Hf2S [P63/mmc] / PBE (remark: doubtful: it includes the strain energy of another functional's geometry) / heat of formation -1.07 eV per atom
Ge3 Pb2 Se6 Sn1, free-standing 2D crystal / SevenNet-l3i5 (machine-learned potential) / heat of formation -0.31 eV per atom
orthorhombic As3 Be3 La2 P1 [Amm2] / PBE / heat of formation -0.61 eV per atom
monoclinic In3 S1 Se1 Te1 [Cm] / PBE+D3(BJ) / heat of formation -0.43 eV per atom
O1 S2 Sb2, free-standing 2D crystal / r²SCAN / heat of formation -0.66 eV per atom
monoclinic Mo1 Te4 W1 [Pm], free-standing 2D crystal, 1-layer-thick film / PBE+D3(BJ) / heat of formation -0.05 eV per atom
Be2Zn3O5 [Imm2] / PBEsol / heat of formation -1.95 eV per atom
In3GaSb4 [P-43m] / WC / heat of formation -0.08 eV per atom
monoclinic Ge8 Ni1 Ti1 W2 [Pm] / PET-OMat-S (machine-learned potential) / heat of formation -0.04 eV per atom
trigonal Ge1 Mg1 N2 [P3m1] / PBE (remark: doubtful: it includes the strain energy of another functional's geometry) / heat of formation -0.37 eV per atom
hexagonal Hf1 N1 [P6$_{3}$/mmc] / PBE / heat of formation -1.63 eV per atom; vs expt.: Hf1 N1 (Fm-3m): formation enthalpy -374 kJ/mol, or -1.94 eV/atom (298 K)
orthorhombic Sb2 Te3 [Immm] / MACE-MPA-0 (machine-learned potential) / heat of formation -0.03 eV per atom; vs expt.: Sb2 Te3 (rhombohedral, R-3m): formation enthalpy -56.5 kJ/mol (298 K)
sulvanite-type Cu$_{3}$TaSe$_{4}$ [P$\bar{4}$3m] / rSCAN (remark: doubtful: it includes the strain energy of another functional's geometry) / heat of formation -0.60 eV per atom
monoclinic Na$_{2}$CO$_{3}$ / PBEsol (remark: doubtful: it includes the strain energy of another functional's geometry) / heat of formation -1.78 eV per atom; vs expt.: formation enthalpy -1130.7 kJ/mol (298.15 K)
Pt2SSe2Te [P3m1] / SevenNet-0 (machine-learned potential) (remark: doubtful: it includes the strain energy of another functional's geometry) / heat of formation -0.33 eV per atom
clinopyroxene MgGeO$_{3}$ / PBE / heat of formation -2.15 eV per atom; vs expt.: MgGeO3 (phase not stated): formation enthalpy -1208.3 kJ/mol (298 K)
triclinic Ge1 N4 Si2 [P1] / PET-OMat-S (machine-learned potential) / heat of formation -0.81 eV per atom
monoclinic Bi1 S2 [C2/m] / PBEsol / heat of formation -0.33 eV per atom
Ti2Cl3IBr2 [Pm] / optB88-vdW / heat of formation -1.78 eV per atom
monoclinic Al3 B5 N8 [Cm] / PBEsol / heat of formation -1.09 eV per atom
monoclinic Ge7 Si6 Sn1 [C2] / PBEsol / heat of formation 0.03 eV per atom
Na2PtH4 [I4/mmm] / PBE / heat of formation -0.37 eV per atom
tetragonal B2 Nb2 Ta1 [P4/mbm] / PBE / heat of formation -0.67 eV per atom
C11b NbSi2 [I4/mmm] / r²SCAN (remark: doubtful: it includes the strain energy of another functional's geometry) / heat of formation -0.41 eV per atom; vs expt.: NbSi2 (P6222): formation enthalpy -138 kJ/mol (298 K)